- scheelite-type sodium rhenate(VII), +3.6% (001) biaxial strain: MACE-MPA-0 (machine-learned potential) energy relative to the unstrained cell 3.448 meV/atom, mean in-plane stress, positive in tension 1.028 GPa
- PtCu4Al2 [R3m], +1.6% uniaxial strain along [0001], other dimensions held: EAM (force field) energy relative to the unstrained cell 1.762 meV/atom, uniaxial stress, positive in tension 2.531 GPa